First-principles data

Task: estimate the r2SCAN+D3(BJ) result for a (10-10) slab of Sc4RhCu2Ga (R-3m) (d_slab = 5.3 Å).
Answer: work function 3.40 eV

Q: What does r2SCAN+SOC give for a (001) slab of Ti2Nb2C3 (C2/m) (d_slab = 5.3 Å)?
A: The work function is 3.52 eV.

Q: What does MVS give for a (11-20) slab of ZrNbAlC (P-3m1) (d_slab = 8.0 Å)?
A: The work function is 3.14 eV.

Task: estimate the DFT (PBEsol) result for a (100) slab of RhPt8Pd2 (C2/m) (d_slab = 13.6 Å).
Answer: work function 5.12 eV

Q: What does DFT (PBEsol) give for a (10-10) slab of CaLa2Ag6 (P6/mmm) (d_slab = 14.3 Å)?
A: The work function is 3.51 eV.

Q: What does HSE12s give for the (11-20) surface of TiAuAl (P63/mmc) (6.6 Å film)?
A: The work function is 4.75 eV.

Task: estimate the r2SCAN meta-GGA result for a (110) slab of B19 WIr (Pmma) (d_slab = 10.5 Å).
Answer: work function 4.59 eV

Q: What does HSE06 hybrid DFT give for a (100) slab of Sc2AgGa2 (P4/mbm) (d_slab = 6.7 Å)?
A: The work function is 3.54 eV.

Task: estimate the DFT (PBEsol) result for a (10-10) slab of Sc3Ru2Ir (approx. thickness: 8 Å, orientation: {211} (parent cubic basis), substitution: Co for outermost Ir).
Answer: work function 3.62 eV

Task: estimate the DFT (PBEsol) result for a (100) slab of ZrPd5Ag2 (I4/mmm) (d_slab = 10.1 Å).
Answer: work function 4.63 eV

Task: estimate the MS-PBEl result for a (100) slab of LaPdZnGe2 (I-4m2) (d_slab = 8.4 Å).
Answer: work function 3.68 eV

Task: estimate the DFT (PBEsol) result for vanadium on the Sn site in a sheet of TiSn2S6 (25% V substitution).
Answer: work function 5.93 eV